Computed values

With HSE06, we obtain for an N vacancy near the interface of SiO2 on the polar faces of GaN (5.9 Å into the GaN from interface 2, the N face, (000-1), of GaN against SiO2, at a site bonded to 4 Ga, Fermi level at the VBM of GaN, against N2 molecules) (remark: one site in one model; not converged with the cell's size; an unsure charge correction; not checked against measurements) a defect formation energy in charge state +3 of -0.04 eV.
With optB88-vdW//rev-vdW-DF2, we obtain for HCO on Mo(110) with 5.3 preadsorbed Cl atoms per nm² (1.12 nm² cell) (remark: the same calculation in rev-vdW-DF2 missed its lab check on clean surfaces; the layer rearranges into a higher form than its reference, and a lower one may exist) a ΔE$_f$ (vs. CH$_4$(g), H$_2$O(g), H$_2$(g)) of 0.62 eV and a ΔE$_{ads}$ relative to the clean surface (positive = weaker adsorption) of 0.47 eV.